HSE06 run on N_O defect near the interface between amorphous HfO2 and the amorphous InGa3Zn2O8 beneath it, within a-HfO2, 1.1 Å beyond interface 1, first shell of 3 Hf (remark: one site in one model; this method missed its lab check) finished: isotropic N-14 hyperfine coupling of the atom with the most spin (charge state +4) = 33.8 MHz
r2SCAN run on amorphous indium-zinc oxide (1:2 In:Zn), In atom (bonded to 6 O; 2.54 Å from the defect) at an O vacancy holding two H (charge +2; as one H on metal and a hydroxyl; the missing O was bonded to 2 In and 2 Zn; nearest metals Zn at 1.9 Å, In at 2.4 Å, Zn at 2.7 Å, In at 2.7 Å and Zn at 3.1 Å) (remark: not checked against measurements; a learned potential made the glass; without the cell's charged background, about 0.2 eV higher per unit of positive charge; with the core hole its sign may differ) finished: initial-state In 1s binding-energy shift (relative to its element's mean in the defect-free film) = 0.00 eV, initial-state In 1s binding-energy shift (relative to the same atom without the defect) = 0.03 eV
r2SCAN+rVV10 run on N2H4 adsorbed on the clean Ta(110) surface, molecular adsorption, coverage 0.81 nm⁻² (remark: this method missed its lab check) finished: adsorption energy (negative if bound) = -1.89 eV
optB88-vdW//rev-vdW-DF2 run on the reaction Mo(CH3NCH2)(N(CH3)2)* → Mo(N(CH3)2)* + CH3NCH2* on Si-terminated Mo3Si(110) precovered with 14.8 Si per nm², 1.35 nm² cell (remark: this method puts whole depositions too far uphill; the surface itself rearranges; the layer has a lower arrangement that the search missed) finished: reaction energy (each species adsorbed separately) = -1.01 eV
r2SCAN+rVV10//rev-vdW-DF2 run on H2O* → OH* + H* on Hf/N-terminated HfN(100) (remark: not checked against measurements) finished: reaction energy (each species adsorbed separately) = -1.65 eV
binary-encounter-Bethe (BEB) theory on Hartree-Fock orbitals with an ωB97M-V threshold run on gaseous TeOF, name: fluorooxotellurium (remark: this method missed its lab check) finished: peak total electron-impact ionization cross section = 6.14 Å²
PBEsol on HSE06 geometries run on monoclinic hafnium oxide, complex formed by substitutional S on the O site and a Cu interstitial, q = +2, S = 1/2, 3-fold coordinated O site with a mean Hf–O distance of 2.08 Å, approximate C1 symmetry finished: net spin on all the Cu atoms = 0.44 electrons, net spin on all the Hf atoms = 0.01 electrons, net spin on all the O atoms = 0.39 electrons, net spin on all the S atoms = 0.17 electrons
ωB97X-D3(BJ) run on gaseous Ta(CH3)(CO)4 finished: dipole moment = 1.97 D
harmonic transition-state theory on RPBE//rev-vdW-DF2 run on NbCl5(ads) → NbCl4(ads) + Cl(ads) on NbSi2(10-12) (Si termination, I precoverage 5.2 nm⁻²), periodic surface cell of 1.53 square nanometres (remark: only an estimate, as no saddle converged; may be too fast, as any rise to the separated fragments isn't counted; the reactant is unbound in this method, so this means little) finished: log10 of the forward rate constant in s⁻¹ (200 °C) = 7.8, log10 of the forward rate constant in s⁻¹ (300 °C) = 8.4, log10 of the forward rate constant in s⁻¹ (400 °C) = 8.9
r2SCAN+rVV10 run on amorphous Al3O3N, one Kr atom, at one cell's lowest site, centred 1.05 Å from the nearest atom of the undisturbed glass, closest contact Kr to Al 2.58 Å, at rest (remark: a learned potential made the glass; bonds of the glass change) finished: Bader charge of Kr = -0.04 e, largest displacement of an atom of the glass = 2.09 Å, strain energy of the glass = 1.26 eV, strain energy that stays once the gas is removed = 1.06 eV
LAK on r2SCAN geometries run on amorphous In-Ga-Zn oxide (In:Ga:Zn = 10:1:1), In atom (bonded to 5 O; 3.62 Å from the defect) at an O vacancy (charge 0; the missing O was bonded to 3 In and 1 Ga; nearest metals Ga at 1.5 Å, In at 2.2 Å, In at 2.2 Å, In at 2.8 Å and In at 3.6 Å) (remark: such values missed their lab check, which had only other elements; a learned potential made the glass; the structure isn't a minimum in HSE06; includes a lasting rearrangement of the glass) finished: quadrupole coupling C_Q of ¹¹⁵In = 157 MHz
transition-state theory with Eckart tunneling on r2SCAN-D4//ωB97X-D3(BJ) run on vapor-phase abstraction reaction of Nb(CH3)3Cl2 with oxygen atoms producing Nb(CH2)(CH3)2Cl2 and OH (remark: not checked against measurements; the pair may be trapped as a complex) finished: log10 of the rate constant in cm³ molecule⁻¹ s⁻¹ (100 °C, high-pressure limit) = -9.3, log10 of the rate constant in cm³ molecule⁻¹ s⁻¹ (200 °C, high-pressure limit) = -9.3, log10 of the rate constant in cm³ molecule⁻¹ s⁻¹ (300 °C, high-pressure limit) = -9.3, log10 of the rate constant in cm³ molecule⁻¹ s⁻¹ (400 °C, high-pressure limit) = -9.4